Calculated properties

DFT-PBEsol predicts that the (010) facet of ZrTa$_2$C$_3$ (space group C2/c) (d$_{slab}$ = 14.3 Å) has a surface formation energy of 3.40 J/m^2.
hybrid DFT (HSE06) gives the (100) facet of SrLa$_4$Pt$_4$ (space group I4/m) (d$_{slab}$ = 14.3 Å) (remark: doubtful: it includes the strain energy of another functional's geometry) a surface formation energy of 0.66 J/m^2.
hybrid DFT (HSE06) predicts that the (010) facet of In$_2$B$_2$As$_3$Sb (space group Cm) (d$_{slab}$ = 9.3 Å) (remark: doubtful: it includes the strain energy of another functional's geometry) has a surface formation energy of 0.26 J/m^2.
PET-MAD-S 1.6 (machine-learned potential) predicts that the (110) facet of zinc-blende BePo (d$_{slab}$ = 12.3 Å) has a surface formation energy of 0.41 J/m^2.
optB88-vdW gives the (11-20) surface of Sc3HfSn2C2 (space group P3m1) (8.3 Å film) (remark: doubtful: it includes the strain energy of another functional's geometry) a surface formation energy of 1.91 J/m^2.
r²SCAN+D3(BJ) gives the (10$\bar{1}$0) facet of Sc$_2$TeSe (space group R$\bar{3}$m) (d$_{slab}$ = 11.4 Å) (remark: doubtful: it includes the strain energy of another functional's geometry) a surface formation energy of 1.12 J/m^2.
optPBE-vdW predicts that the (110) facet of Ag$_8$Sb (space group I4/mmm) (d$_{slab}$ = 12.3 Å) (remark: doubtful: it includes the strain energy of another functional's geometry) has a surface formation energy of 1.05 J/m^2.
HSEsol predicts that the (100) surface of BaGa4 (space group I4/mmm) (13.6 Å film) (remark: doubtful: it includes the strain energy of another functional's geometry) has a surface formation energy of 0.85 J/m^2.
SevenNet-0 (machine-learned potential) gives the (11-20) surface of CoCu3Al6 (space group P3m1) (4.1 Å film) a surface formation energy of 1.10 J/m^2.
DFT (r2SCAN) gives the (10$\bar{1}$0) facet of Mg$_2$LaAu$_4$Zn (space group R$\bar{3}$m) (d$_{slab}$ = 6.5 Å) a surface formation energy of 1.02 J/m^2.
r²SCAN+D3(BJ) predicts that the (100) facet of Hg$_3$Zn$_2$Te$_5$ (space group Imm2) (d$_{slab}$ = 8.9 Å) has a surface formation energy of 0.31 J/m^2.
DFT-PBEsol predicts that the (100) facet of CaRuNiGa$_2$ (space group I$\bar{4}$m2) (d$_{slab}$ = 8.3 Å) has a surface formation energy of 1.55 J/m^2.